Computed values

Compound	Symmetry	System	Theory	Remark	WF [eV]
Y4CTe2	No. 12	(001) face, 14.6 Å thick	hybrid DFT (HSE06)	-	2.68
VLaO3	-	(100) film, about 8 Å thick, with selenium in place of the outermost oxygen	DFT (PBEsol)	-	5.13
orthorhombic NiSe2	-	(100) face, 4.8 Å thick	r²SCAN+rVV10	-	5.03
NiSnSb	R-3m	(0001) surface, 14.1 Å film	rMS-RPBEl	-	4.38
Co2RhLa6	No. 162	(10-10) face, 12.1 Å thick	rMS-RPBEl	-	2.52
ordered In0.25Ga0.75	No. 139	(100) face, 6.1 Å thick	hybrid DFT (HSE06)	-	4.17
Zn2Ca2Sr	No. 139	(100) face, 9.8 Å thick	r²SCAN+SOC	-	2.73
FePt5	P-62m	(10-10) surface, 4.1 Å film	DFT (r2SCAN)	-	5.02
Ta5Nb2	I4/mmm	(001) surface, 11.5 Å film	DFT (r2SCAN)	-	3.64
TiMoSi	Pnma	(001) surface, 4.0 Å film	DFT (r2SCAN)	-	4.56
Mo2W2V7	No. 12	(001) face, 11.4 Å thick	optPBE-vdW	-	4.30
Au3Zr	No. 59	(100) face, 9.6 Å thick	HISS+SOC	-	4.80
HfBe2	No. 191	(11-20) face, 11.3 Å thick	DFT (PBEsol)	-	4.31
CuPt2	No. 194	(0001) face, 13.2 Å thick	hybrid DFT (HSE06)	-	5.75
Y3C2	P-3m1	(11-20) surface, 3.6 Å film	hybrid DFT (HSE06)	-	2.03
AuNb8	No. 139	(110) face, 6.8 Å thick	DFT (LDA)	-	4.27
ScRh2Si2	I4/mmm	(100) surface, 5.9 Å film	DFT (LDA)	-	4.45
In3Ni2	No. 164	(11-20) face, 8.7 Å thick	HISS	-	4.46
AlPd2	-	(001) film, about 15 Å thick, with silver in place of the outermost palladium	DFT (r2SCAN)	-	4.29
Mg2YAu	Cmcm	(100) surface, 10.9 Å film	DFT (LDA)	-	3.75
AgPt5Ca6	-	(010) film, approximately 7 Å thick, {110} in cubic notation	DFT (PBEsol)	doubtful	3.13
Cu2SiTe3	No. 44	(100) face, 6.3 Å thick	vdW-DF3-opt1	-	5.21
Ir3Zn7	C2/m	(100) surface, 6.7 Å film	BEEF-vdW	-	4.96
RhIr2Cr	No. 139	(100) face, 3.8 Å thick	DFT (LDA)	-	5.03
Cu2Co	No. 139	(001) face, 11.0 Å thick	DFT (r2SCAN)	-	4.48
ZnCuNiRh	No. 216	(110) face, 4.1 Å thick	DFT (PBEsol)	-	4.89
Zn3Au2Nb	No. 123	(101) face, 5.5 Å thick	DFT (PBEsol)	-	4.52
Ir2AuZn3	P4/mmm	(110) surface, 6.5 Å film	r²SCAN+SOC	-	4.99
In5Y4Sr	No. 123	(101) face, 11.1 Å thick	HSE12s	-	3.30
SnAuPd3	No. 15	(001) face, 9.2 Å thick	r²SCAN+SOC	-	4.92
SnAu2Sr3	No. 123	(101) face, 3.6 Å thick	SOGGA	-	2.79
ScPtAgIn	F-43m	(110) surface, 9.3 Å film	DFT (PBEsol)	-	4.18